Compound  System  Functional  Remark  Initial-state Ga 1s binding-energy shift (relative to its element's mean in the defect-free film) [eV]  Initial-state Ga 1s binding-energy shift (relative to the same atom without the defect) [eV]
underdense amorphous InGaZnO$_{4}$ of density 5.24 g/cm³  Ga atom (bonded to 4 O; 2.97 Å from the defect) at an O vacancy holding one H (charge -1; as H on metal; the missing O was bonded to 2 In and 2 Zn; nearest metals Zn at 2.1 Å, In at 2.2 Å, In at 2.3 Å, Zn at 2.3 Å and Ga at 3.4 Å)  DFT (r2SCAN)  not checked against measurements; a learned potential made the glass; it may ionize in a larger cell; metals trap two of the electrons, and in HSE06 such forms are almost never as stable as charge +1; without the cell's charged background, about 0.2 eV higher per unit of positive charge; with the core hole its sign may differ  0.06  0.09